Calculated properties

compound & symmetry & system & functional & remark & change in relaxed work of separation per Zn atom (bulk-to-surface segregation energy, negative if embrittling) [eV] & relative change in relaxed W_sep vs. the pure crystal [%] & relaxed cleavage energy (sum over both faces) [J m⁻²] \\
\hline
AlN & P63mc, No. 186 & cleavage along a (10-10) plane doped with Zn at Al sites, wurtzite-type, 1 Zn per 4 planar primitive cells (1.62 at./nm²), electrically neutral cell, fracture through the 1.79 Å gap between atomic planes, Al and N in the outermost layer of each face & r2SCAN+rVV10 on r2SCAN geometries & not checked against measurements; may depend on the slab's thickness & -1.59 & -7.9 & 4.83 \\